With LAK, we obtain for tetragonal Sr<sub>6</sub>CN<sub>2</sub>Se (space group P4/mmm, no. 123) (remark: doubtful: it includes the strain energy of another functional's geometry) an enthalpy of formation of -0.42 eV atom⁻¹.
Calculations on SrEr2NiO5 (space group P4/mbm) with PBE+U yield an enthalpy of formation of -3.06 eV atom⁻¹.
With LDA, we obtain for InAlN2 (space group P3m1) an enthalpy of formation of -1.02 eV atom⁻¹.
With LDA, we obtain for tetragonal ScZn<sub>2</sub>CuSe<sub>4</sub> (space group I-42m, no. 121) an enthalpy of formation of -0.81 eV atom⁻¹.
With PET-MAD-S 1.6 (machine-learned potential), we obtain for trigonal Hf<sub>6</sub>CN<sub>5</sub> (space group P-3m1, no. 164) an enthalpy of formation of -1.80 eV atom⁻¹.
With LDA, we obtain for NiAg (space group P-6m2) an enthalpy of formation of 0.29 eV atom⁻¹.
With GGA-PBEsol, we obtain for monoclinic Pt<sub>3</sub>TiSi<sub>4</sub> (space group Pm, no. 6) (remark: doubtful: it includes the strain energy of another functional's geometry) an enthalpy of formation of -0.65 eV atom⁻¹.
Calculations on orthorhombic WZrS<sub>2</sub> (space group Pmm2, no. 25) with GGA-PBE yield an enthalpy of formation of -0.76 eV atom⁻¹.